DFT results

Lu<sub>3</sub>O<sub>4</sub>At (space group P4/mmm, #123) / HSE06 / theoretical bandgap energy 2.66 eV
VMo<sub>2</sub>Si<sub>3</sub>C<sub>6</sub> (space group P3m1, #156), +1% uniaxial strain parallel to [1-100] / mBEEF / theoretical bandgap energy 0.00 eV
MgLa<sub>2</sub>Co<sub>2</sub> (space group Cmmm, #65), ferromagnetic (001) planes stacked antiferromagnetically / PBEsol / theoretical bandgap energy 0.00 eV
Rb2InAsBr6 (space group R-3) / HSE06 / theoretical bandgap energy 1.11 eV